DFT results

* Cu(110) with one Cu atom 3.7 Å below the surface replaced by Si: rev-vdW-DF2 Si height above the topmost atoms of the clean surface -3.74 Å, deviation of the silicon atom from the regular lattice position 0.00 Å, minimum Si–Cu interatomic distance 2.53 Å, Si Bader charge 0.14 e, maximal displacement magnitude among host atoms 0.04 Å
* otherwise H-terminated 4H-SiC(0001) with bilayer steps, reaction SiH4(g) → SiH3* + H* (dissociative adsorption; SiH3 goes to the C atom and H to the Si atom) at an atom of a step's edge and the lower terrace's nearest (bare C and bare Si), 2.62 nm² simulation cell: HSE06-D3(BJ)//r2SCAN+rVV10 (remark: not checked against measurements) E_ads of the unreacted molecule (negative = bound) -0.33 eV, overall reaction energy, from the separated reactants to the product -3.68 eV
* amorphous In-Ga-Zn oxide (In:Ga:Zn = 1:1:2), Ga atom (bonded to 4 O at 1.82 to 1.88 Å), defect-free, quenched sample 5: LAK on r2SCAN geometries (remark: such values missed their lab check; a learned potential made the glass) C_Q(⁷¹Ga) -11.1 MHz
* beta-Ga2O3, Na_Ga defect, charge -1, spin 1/2, on the Ga site with 6 O at a mean 2.00 Å, about C1 symmetry, nucleus: Ga with 4 O at 1.83 to 1.85 Å, 3.16 Å from the atom with the most spin: r2SCAN on HSE06 geometries (remark: the isotropic part lacks core polarization; in a test radical the isotropic part was over 25% off the all-electron value) gallium-69 contact hyperfine constant -10.8 MHz, ⁶⁹Ga anisotropic hyperfine parameter b (A∥ = a + 2b) 0.42 MHz